Simulation summary

Crystal & Space group & Method & Remark & Energy difference ΔE with respect to the wurtzite phase [meV/atom] \\
\hline
B3 ZnO & - & WC & - & 7.06 \\
cubic BN & - & DFT (LDA) & - & -17.92 \\
CdTe (cadmium telluride) & P6$_3$/mmc, hexagonal & MS2 & doubtful: it includes the strain energy of another functional's geometry & 151.8 \\
ZnTe (zinc telluride) & F$\bar{4}$3m, cubic & rSCAN & doubtful: it includes the strain energy of another functional's geometry & -5.91 \\
β-BeO & - & DFT (LDA) & - & 24.54 \\
sphalerite-type CdSe & - & WC & doubtful: it includes the strain energy of another functional's geometry & -0.46 \\
rock-salt CdS & Fm-3m & r²SCAN+D4 & - & 58.05 \\